Simulation summary

Compound & Case & Method & Enthalpy of mixing from the two-dimensional end members SnGeSe4 and SnGeTe4 of the same structure type [meV atom⁻¹] \\
\hline
ordered Sn0.5Ge0.5Te0.5Se1.5 & 2D form & PET-OMat-S (machine-learned potential) & 3.485 \\